[DFT (PBEsol)] VZr2HfSe8 [R3m], at 4 GPa: lattice constant a = 4.838 Å, lattice constant c = 34.81 Å, density = 7.368 g/cm³, mean distance to the nearest neighbour = 2.606 Å, mean distance from the V site to its 8 nearest neighbours = 2.725 Å
[DFT (PBE)] GaZn4CdOs2 [R-3m], at 8 GPa: lattice constant a = 4.319 Å, lattice constant c = 21.25 Å, density = 11.96 g/cm³, mean distance to the nearest neighbour = 2.610 Å, shortest distance from Os to its first shell of neighbours = 2.584 Å, longest distance from Os to its first shell of neighbours = 3.093 Å
[DFT (PBE)] PbZrBa2O6 [P4/mmm]: lattice constant a = 6.033 Å, lattice constant c = 4.288 Å, density = 7.119 g/cm³, mean distance to the nearest neighbour = 2.289 Å
[DFT (PBE)] Sn8AuNi [C222]: lattice constant a = 6.520 Å, lattice constant b = 11.64 Å, lattice constant c = 6.558 Å, density = 8.041 g/cm³, mean distance to the nearest neighbour = 2.757 Å, shortest distance from Au to its first shell of neighbours = 2.908 Å